Computed values

With BEEF-vdW, we obtain for TiZr$_{2}$Hf$_{2}$Se$_{10}$ in R3m a calculated band gap E$_{g}$ of 0.00 eV. With rVV10, we obtain for Hf$_{3}$Se$_{2}$Te$_{4}$ in P$\bar{3}$m1 a near-Fermi-level density of states (DOS, window half-width ≈ 0.2 eV) of 0.276 states/eV per atom, a Voigt–Reuss–Hill shear modulus of 20.01 GPa, a Young's modulus (Voigt–Reuss–Hill average) of 49.37 GPa, a C$_{11}$ of 81.10 GPa, a C$_{12}$ of 16.16 GPa and a C$_{13}$ of 13.51 GPa. Calculations on GeSb4S7 in P-3m1 with vdW-DF3-opt1 yield a ΔE$_{f}$ of -0.36 eV per atom. Calculations on RbLiMoO4 in P31c (+1% biaxial strain in the (0001) plane, other dimensions held) with HSE06 yield a ⟨d$_{NN}$⟩ of 1.953 Å, a minimum first-shell distance around Li of 1.938 Å and a distance from Li to its farthest first-shell neighbor of 1.957 Å.